Simulation summary

When monoclinic Ca₅VO₆ in C2/m, monoclinic is calculated with r²SCAN, the O vacancy formation energy E_vac at the surface is 6.09 eV. When a (110)-oriented surface of cubic BeTe (beryllium telluride) in F-43m, cubic (slab: large) is calculated with the study of adsorption in HSE06+D4 (starting from r2SCAN+rVV10's structures), the energy of adsorption of H₂O from the D4-corrected HSE06 hybrid functional is -1.29 eV. When a neutral O vacancy in InAlO2 in R-3m is calculated with r²SCAN, the vacancy-induced Δμ_tot is 0.00 μ_B. When trigonal Zr₃₆N in P-3m1, trigonal (non-spin-polarized) is calculated with r²SCAN, the E_form is -0.10 eV atom⁻¹.